First-principles data

r2SCAN meta-GGA gives an O vacancy near the (112̄0)-oriented 4H-SiC/SiO₂ interface (within a-SiO₂, 4.7 Å beyond interface 2, first shell of 2 Si) (remark: one site in one model; shallow levels aren't counted) an equilibrium charge state for EF = E_VBM of 4H-SiC of 2 e and a q at EF = E_CBM (4H-SiC) of 0.00 e.